Computed values

PBEsol+D3(BJ) run on orthorhombic SrP6 [Fddd] finished: lowest optical phonon at the zone centre (negative if imaginary) = -52.73 cm⁻¹
HSE run on orthorhombic PbGaLaCa [Amm2] finished: lowest optical phonon at the zone centre (negative if imaginary) = 66.69 cm⁻¹
r²SCAN+D3(BJ) run on monoclinic C8H10N2 [P21/c] finished: lowest optical phonon at the zone centre (negative if imaginary) = 48.03 cm⁻¹
MACE-MPA-0 (machine-learned potential) run on InB3AsSb3 [Amm2] finished: lowest optical phonon at the zone centre (negative if imaginary) = 56.36 cm⁻¹
SevenNet-0 (machine-learned potential) run on cubic Ga4Mn3TiCo8 [Pm-3m] finished: lowest optical phonon at the zone centre (negative if imaginary) = 71.77 cm⁻¹
SevenNet-l3i5 (machine-learned potential) run on Ca3Mg2Cu2As4 [P-3m1] finished: lowest optical phonon at the zone centre (negative if imaginary) = 55.43 cm⁻¹
GGA-PBEsol run on trigonal IrMgRbCl6 [P312] finished: lowest optical phonon at the zone centre (negative if imaginary) = 55.62 cm⁻¹, mean electronic relative permittivity = 3.060, onset of strong absorption (10 per μm) = 4.062 eV, reflectance at 589 nm = 12.20 %, refractive index at 589 nm = 2.074, extinction coefficient at 589 nm = 0.007
vdW-DF run on trigonal ZnHg2SeTe2 [P3m1] finished: lowest optical phonon at the zone centre (negative if imaginary) = 16.50 cm⁻¹
r²SCAN run on α-NbO2 [I41/a], 6 GPa finished: lowest optical phonon at the zone centre (negative if imaginary) = 66.75 cm⁻¹
r²SCAN run on cubic Pd12Mo [Im-3] finished: lowest optical phonon at the zone centre (negative if imaginary) = 76.33 cm⁻¹
PET-OMAD-S (machine-learned potential) run on YSc2Sb3 [I4/mmm] finished: lowest optical phonon at the zone centre (negative if imaginary) = 56.18 cm⁻¹
HSE06+D3 run on tetragonal CHN [I4mm], at 1.5 GPa finished: lowest optical phonon at the zone centre (negative if imaginary) = 241.3 cm⁻¹
DFT-LDA run on Nb2NiAl3 [R-3m] finished: lowest optical phonon at the zone centre (negative if imaginary) = 128.8 cm⁻¹
PET-MAD-S 1.6+D3(BJ) (machine-learned potential) run on monoclinic Sn2TiS4Se2 [Cm] finished: lowest optical phonon at the zone centre (negative if imaginary) = 29.90 cm⁻¹
GGA-PBEsol run on rhombohedral ZnCa2SO6 [R-3] finished: lowest optical phonon at the zone centre (negative if imaginary) = 102.0 cm⁻¹, mean electronic relative permittivity = 4.357, long-wavelength refractive index (mean over directions) = 2.087, birefringence (extraordinary less ordinary index) = -0.028
PET-OMAD-S (machine-learned potential) run on hexagonal ZrIn2C [P63/mmc] (remark: doubtful: it relaxed to a cell whose proportions differ from the given one's by over 8%) finished: lowest optical phonon at the zone centre (negative if imaginary) = 53.43 cm⁻¹
MACE-MPA-0 (machine-learned potential) run on orthorhombic AgNi2La2 [Cmmm] finished: lowest optical phonon at the zone centre (negative if imaginary) = 53.82 cm⁻¹
PET-OMat-S (machine-learned potential) run on rhombohedral Zr5Hf2C3N4 [R3m] finished: lowest optical phonon at the zone centre (negative if imaginary) = 67.13 cm⁻¹
rVV10 run on C22H18N2O2S4 [P21/c], at 2 GPa finished: lowest optical phonon at the zone centre (negative if imaginary) = 29.21 cm⁻¹
vdW-DF3-opt2 run on tetragonal ZnMgS2 [P-4m2], biaxial ε_∥ = +0.75%, (001) plane finished: lowest optical phonon at the zone centre (negative if imaginary) = 103.4 cm⁻¹
PET-OMat-S (machine-learned potential) run on hexagonal SnIn2Au6Sb [P-6m2] finished: lowest optical phonon at the zone centre (negative if imaginary) = -40.28 cm⁻¹
EAM (force field) run on orthorhombic Al3Pd5 [Cmmm] (remark: doubtful: it relaxed to a cell whose proportions differ from the given one's by over 8%) finished: lowest optical phonon at the zone centre (negative if imaginary) = 76.38 cm⁻¹
GGA-PBEsol run on rhombohedral ZnMg3STe3 [R3m] finished: lowest optical phonon at the zone centre (negative if imaginary) = 30.27 cm⁻¹, onset of strong absorption (10 per μm) = 2.900 eV, reflectance at 589 nm = 23.43 %, refractive index at 589 nm = 2.868, extinction coefficient at 589 nm = 0.148, refractive index at 193 nm = 1.681
PET-OMat-S (machine-learned potential) run on trigonal PtCo3Fe2 [P-3m1] finished: lowest optical phonon at the zone centre (negative if imaginary) = 122.7 cm⁻¹